Simulation summary

According to N12, Be4Se3O [P-43m] has a volume of 14 Å³ per atom. At the PBEsol level, ZrAgSn [P63mc] shows a resistivity at 300 K of 58 μΩ cm. According to r2SCAN+SOC, W2PtIr [Amm2] (using the W2PtAg cell parameters) has a theoretical band gap of 0.0 eV. At the MACE-MPA-0 (machine-learned potential) level, LiBiW2O8 [I-4] shows a lowest optical phonon at the zone centre (negative if imaginary) of -131.0 cm⁻¹. At the HSE06+D3 level, C3FN [P21/m] shows a theoretical smallest direct gap of 6.076 eV. According to PBEsol, Pt2PdAl [Fmmm] has a volume of 14 Å³ per atom. At the SevenNet-l3i5 (machine-learned potential) level, Ti2Se [P63/mmc] ((0001) biaxial strain, ε = -2.4%) shows an energy relative to the unstrained cell of 10.53 meV/atom and a mean in-plane stress, positive in tension of -4.026 GPa. At the r2SCAN level, Ca2Sn3As [Cm] shows a volume of 27 Å³ per atom.